DFT results

PBEsol predicts that BaCaSe₂ [No. 166] has an atomic volume of 30.0 Å³/atom. r2SCAN gives SrAgO₂ [No. 123] an atomic volume of 14.9 Å³/atom. PBEsol predicts that Ba6Sn2PbGe3 [C2] has an atomic volume of 35.3 Å³/atom. optB88-vdW gives 3R-Lu₂CCl₂ an atomic volume of 20.0 Å³/atom.